First-principles data

DFT (r2SCAN) run on La4O3 (I4/mmm) finished: ΔHf = -2.6 eV/atom
r²SCAN-L run on CeCoGeH (P4/nmm, #129), -2.4% biaxial strain in the (110) plane (remark: doubtful: the average over energy may be far from the value at the Fermi level itself, and can even change the other way) finished: DOS within ~0.2 eV of EF = 1.071 states/eV per atom
CHGNet 0.3.0+D3(BJ) (machine-learned potential) run on C6H14O5 (C2, #5), at 3 GPa finished: V/N = 7 Å^3/atom
PET-OMat-S (machine-learned potential) run on Al4B2P5Sb (P3m1) finished: bulk modulus = 83 GPa
DFT (PBEsol) run on Fe4CoIn2 (R-3m, #166), +1.5% uniaxial strain along [0001] finished: length of lattice vector a = 4.190 Å, c-axis lattice parameter = 18.58 Å, ρ = 9.027 g/cc, nearest-neighbor distance averaged over all atoms = 2.457 Å, smallest first-neighbour distance of cobalt = 2.539 Å, distance from cobalt to the furthest atom in its first coordination sphere = 2.610 Å
PET-OMat-S (machine-learned potential) run on Ba3Ge2Si2 (Immm, #71) (remark: without LO-TO splitting) finished: highest phonon wavenumber at q = 0 (without LO–TO splitting) = 361 cm^-1
DFT (r2SCAN) run on InGeSb (Cm) finished: bulk modulus = 41 GPa
DFT (PBEsol) run on MoGaO2 (R-3m, #166) finished: DOS within ~0.2 eV of EF = 0.386 states/eV per atom, average electron speed at the Fermi level = 6.150 10⁵ m/s
sX-LDA run on Cd2InSbO6 (R3, #146), +1.5% uniaxial strain along [0001] finished: calculated VBM–CBM gap = 2.2 eV
DFT (r2SCAN) run on SrAuZnAs2 (I-4m2, #119) finished: V/N = 22 Å^3/atom
PET-OMat-S (machine-learned potential) run on Li3AgLu4Se8 (P-3m1, #164) finished: V/N = 23 Å^3/atom
DFT (PBEsol) run on In4BN4As (R3m, #160), at 1 GPa finished: V/N = 15 Å^3/atom
DFT (PBEsol) run on Sc3CoCd (P63/mmc) finished: V/N = 20 Å^3/atom
SOGGA run on CeCoNiAs2 (P4/nmm, #129) finished: DOS within ~0.2 eV of EF = 0.805 states/eV per atom
revM06 run on ordered Zr0.75Ti0.25O2 (I-42m, #121) finished: calculated direct band gap = 7.434 eV
DFT (LDA) run on Pb6Cd4Se4TeS5 (Pm), -4.5% uniaxial strain along [100] finished: calculated VBM–CBM gap = 0.4 eV
DFT (LDA) run on α-nitrogen (Pa-3, #205) finished: V/N = 15 Å^3/atom
mBEEF run on ZrIr2Co (P4/mmm) finished: DOS within ~0.2 eV of EF = 0.719 states/eV per atom, average electron speed at the Fermi level = 4.490 10⁵ m/s
rVV10 run on C2N2S2Se (Pnma), +3.6% biaxial strain in the (001) plane, other dimensions held finished: calculated direct band gap = 2.018 eV
r²SCAN+SOC run on MgAgZn2Te4 (Ama2, #40), on the lattice of MgAgZn2Se4 finished: calculated VBM–CBM gap = 0.0 eV
MS1 run on TiMnTe4 (C2/m) finished: net spin moment = 0.6 μB per atom
SCAN run on 3R-InAgO2, +3.38% shear strain between [1-100] and [11-20] (remark: doubtful) finished: hole eff. mass (directional harmonic avg.) = 0.876 m_0
r²SCAN-L run on Co2AgRu4 (Imm2, #44) finished: net spin moment = 0.4 μB per atom
DFT (PBEsol) run on CsCl-type PdIn, +2.4% biaxial strain in the (110) plane (remark: doubtful: two programs disagree under PBEsol) finished: optical constant n at 193 nm = 1.344